First-principles data

formula & space group & case & functional & density of states within about 0.4 eV of the Fermi energy [states/eV per atom] \\
\hline
Ti2NbMoN4 & P-3m1 & W substituting for Mo, 1 in 4 & r2SCAN & 0.567 \\